DFT results

[DFT-HSE06] Br₇CsHg₃ (space group C2/m): calculated least direct gap = 2.86 eV, calculated band gap with spin-orbit coupling = 2.70 eV, calculated least direct gap with spin-orbit coupling = 2.79 eV
[DFT-r2SCAN] MnSi₂ (space group I4/mmm): bulk modulus = 175 GPa
[r2SCAN+rVV10] AgCsS₃U (space group Cmcm): sizes of spin moments (with spin-orbit coupling, U) = 1.80 μB, net spin moment (with spin-orbit coupling) = 1.88 μB per formula unit
[DFT-r2SCAN] Cu₂Pd₈Pt (space group C2/m): nearest neighbours (Pd–Cu) = 2.69 Å, nearest neighbours (Pd–Pt) = 2.69 Å, nearest neighbours (Pd–Pd) = 2.70 Å